Calculated properties

r2SCAN+rVV10//rev-vdW-DF2 predicts that the elementary step H2* → 2H* on Mo(321) with an O precoverage of 10.8 × 10¹⁴ atoms/cm² (1.11 nm² of surface per periodic cell) (remark: the same calculation in rev-vdW-DF2 missed its lab check on clean surfaces' barriers) has a reverse activation barrier from the separately adsorbed products of 1.28 eV, an energy of the transition state relative to the gas-phase reactant of -0.40 eV and an energy of the transition state less that on the clean surface, both relative to the gas of 0.16 eV.
r2SCAN+rVV10//rev-vdW-DF2 gives the reaction H2* → 2 H* on Ru(0001) precovered with 1.9 PhEt per nm² (1.59 nm² cell, PhEt: ethylbenzene) (remark: the same calculation in rev-vdW-DF2 missed its lab check on clean surfaces' barriers) a reverse activation barrier from the separately adsorbed products of 0.71 eV and an energy of the transition state relative to the gas-phase reactant of -0.52 eV.